Calculated properties

crystal, functional, remark, ΔH_rxn at 298 K [kJ/mol]
vapor-phase addition of H2O to the tungsten complex W((CH3)3CN)2(N(CH3)2)2 to form W((CH3)3CNH)((CH3)3CN)(N(CH3)2)2(OH), r2SCAN-D4//ωB97X-D3(BJ), not checked against measurements, -53.4